monoclinic AgCdAlTe₃ (space group Cm), substitutional Sn on the Al site (SnAl), sublattice concentration 1/6 by HSE → substitution energy E_sub 1.53 eV
tetragonal BaMg₂Bi₂ (space group I4/mmm), (101) face, film 13.2 angstroms in thickness by GGA-PBEsol → theoretical minimum vertical band gap 0.629 eV
CrB-type ScSi (space group Cmcm), Ca substituting for Sc, 1 in 14 by GGA-PBEsol → D(E) averaged from about 0.4 eV below to about 0.4 eV above EF 0.527 states/eV per atom
Ge₄SSe₃, substitutional Te on the Se site (TeSe) (site 1 of 2) in a sheet, 8.33% Te-doped by HSE → ionisation energy 4.53 eV
cubic strontium metasilicate (space group Pm3̄m) by DD-r2SCANH → theoretical largest energy gap near the Fermi level 6.298 eV, theoretical energy separation between the highest filled and lowest empty states 6.298 eV
L12 VIr₃, substitutional As on the Ir site (As_Ir), 4.17% As-doped by r²SCAN → D(E) averaged from about 0.4 eV below to about 0.4 eV above EF 0.677 states/eV per atom
orthorhombic Ta₂Ni₅ (space group Ibam) by HSE → theoretical energy band gap 0.00 eV
MgScRh4 (space group F-43m) by BEEF-vdW → D(E) averaged from about 0.4 eV below to about 0.4 eV above EF 0.919 states/eV per atom
InGa3N2As2 (space group P3m1), neutral As vacancy (next to 1 Ga and 3 In), 32-atom cell, from the pure elements by GGA-PBEsol → formation energy -0.60 eV
ScHfIr₂, (100)-cut slab, slab thickness ca. 9 Å, Miller indices {110} referred to the underlying cubic lattice by GGA-PBEsol → workfunction 4.27 eV
triclinic InGa₃PSb₃ (space group P1), substitutional Ge on the Sb site (GeSb) (next to 3 Ga and 1 In), sublattice concentration 1/12 by r²SCAN → substitution energy E_sub 0.55 eV
monoclinic Ni₂Ge₃O₈ (space group C2/m), (100) face, film 4.7 angstroms in thickness by r2SCAN+rVV10 → theoretical energy band gap 2.10 eV